Calculated properties

With rSCAN, we obtain for GaAlPAs in R3m, no. 160 (+1% biaxial strain in (11-20), no Poisson relaxation) a calculated band-gap energy of 1.59 eV.